Computed values

[scalar-relativistic CCSD(T)] pair of neutral V and Tc atoms in vacuum, lowest-energy electronic solution found, head-on encounter, energy as ECM (remark: not checked against measurements): minimum approach distance at an energy of 100 eV = 0.989 Å, minimum approach distance at an energy of 300 eV = 0.795 Å, minimum approach distance at an energy of 1000 eV = 0.588 Å, minimum approach distance at an energy of 3000 eV = 0.4063 Å
[rev-vdW-DF2] RuCpEt(CO)2 adsorbed on bare Co(0001), coverage 0.68 per nm², intact: closest bonding distance of adsorbate C to surface Co = 1.83 Å
[r2SCAN with HSE06 band edges] alpha-quartz GeO2 in P3121, interstitial Cu, in the growth that favours it most, with chemical potentials relative to the elements of 0 eV for Cu (remark: a lower state may be missing; an unsure finite-size correction; not checked against measurements): defect formation energy of the +3 charge state for EF at the valence band edge = -3.83 eV, defect formation energy of the +2 charge state for EF at the valence band edge = -4.25 eV
[a mean-field microkinetic model on rev-vdW-DF2 (worse than guessing on published processes)] thermal ALD process for RhAl with Rh(CH2CHCH2)(CO)2 as the first precursor and Al(CH3)3 as the second reactant on Al- and Rh-co-terminated RhAl(110), doses: 10 Pa for 2 s then 100 Pa for 10 s, with 5 s purges (remark: this model missed its lab check; the model has no sink for the precursor's carbon, so any that stays limits growth; no growth of RhAl, with solid C favoured; that may be false, as this functional puts deposition too far uphill): net Al GPC at 200 °C = 0.00 atoms/nm², net Rh GPC at 200 °C = 0.00 atoms/nm²
[harmonic transition-state theory on r2SCAN+rVV10//rev-vdW-DF2] reaction WH(Cp)* → WH* + (Cp)* on W(110) (remark: the same calculation in rev-vdW-DF2 missed its lab check on barriers): log10 of the forward rate coefficient in s⁻¹ at 200 °C = 5.9, log10 of the forward rate coefficient in s⁻¹ at 300 °C = 7.0, log10 of the forward rate coefficient in s⁻¹ at 400 °C = 7.8, log10 of the reverse reaction rate per site in s⁻¹ at unit coverages and 300 °C = 10.4
[LAK on r2SCAN geometries] heavily doped InGaZnO4 (R3m) in which 1.4×10²¹ tungsten atoms per cm³ replace 11.1% of the indium atoms, crystalline, separate Ga and Zn layers, periodic dopants (q = 0, site sym. m), undoped r2SCAN cell, w/o SOC (remark: the same calculation in HSE06 missed its lab check; dopant states pin the Fermi level, so the carrier count is an estimate): m_opt,∥c (undoped host, RBA, matched electron concentration) = 0.359 m₀, Drude effective mass transverse to the c axis of the dopant-free host with the same number of electrons in rigid bands = 0.356 m₀
[rev-vdW-DF2] MoO2(acac)2 adsorbed on Mo(110), acac: acetylacetonate (remark: some starts fell apart, so it may be short-lived): d_max(C-O) within the adsorbate = 1.41 Å, C–H bond length in the adsorbate = 1.15 Å
[DFT (PBEsol)] grain boundary diffusion of Mn along the Σ5 (210)[001] symmetric tilt grain boundary in fcc Cu (remark: the same calculation in r2SCAN missed its lab check): activation enthalpy of diffusion in the [001] direction, including any defect formation enthalpy = 1.01 eV, activation enthalpy of diffusion in the [1-20] direction, including any defect formation enthalpy = 1.05 eV, change in diffusion activation energy from bulk to boundary (direction of lowest activation energy) = -1.02 eV, Qgb,min − Q_bulk + E_seg = -1.19 eV